Calculated properties

We ran DFT-HSE06 on triclinic Al3 Ba3 N5 in P-1, triclinic and found that its calculated band gap is 2.79 eV. We ran DFT-HSE06 on Rb2Te2 in P-62m and found that its calculated band gap is 1.26 eV.